We ran r2SCAN on MgTiNb2 in No. 129 and found that its mass per unit volume is 5.67 g cm⁻³, its energy relative to competing phases is 40 meV atom⁻¹, its atomisation energy per atom is 4.78 eV per atom and its electronic DOS g(EF) is 0.97 per eV per atom. We ran r2SCAN+rVV10 on VSbF8 in No. 1 and found that its mass per unit volume is 3.91 g cm⁻³, its energy relative to competing phases is 23 meV atom⁻¹ and its atomisation energy per atom is 4.28 eV per atom.